Simulation summary

r²SCAN predicts that a (100)-oriented surface of Ga2Y2Mg (P4/mbm, no. 127) (d_slab = 7.3 Å) has a mean NN distance of 2.839 Å, a film thickness t from the outermost nuclear positions of 6.100 Å and a closest atom–atom distance of 2.637 Å. HSE06 predicts that a (010)-oriented surface of NbLi2O3 (C2/m, no. 12) (d_slab = 8.8 Å) has a mean NN distance of 1.934 Å, a film thickness t from the outermost nuclear positions of 7.529 Å and a closest atom–atom distance of 1.871 Å.